(10-10) La3Pt2NiSn3 surface (No. 189), 13.1 Å slab
functional: HSEsol
remark: doubtful: it includes the strain energy of another functional's geometry
surface energy: 1.27 J/m2